Calculations on YAlSi [Cmcm] with r²SCAN yield a mean energy of a set of vacancies of 1.79 eV.
With DD-RSH-CAM with spin-orbit coupling, we obtain for Mg2CdTeSe2 [Cmc2_1] a calculated excess of the least direct gap over the band gap by DD-RSH-CAM of 0.00 eV.